Calculated properties

We ran r²SCAN on Au₅InTe (P4/mmm) and found that its electrons per atom (filled shells, Te 5s) is 1.9, its band centre from the Fermi level (filled shells, Te 5s) is -11.67 eV, its electrons per atom (filled shells, Te 5p) is 4.4 and its band centre from the Fermi level (filled shells, Te 5p) is -3.56 eV. When YTaSi (P4/nmm) is calculated with r²SCAN, the formation energy is -0.68 eV/atom.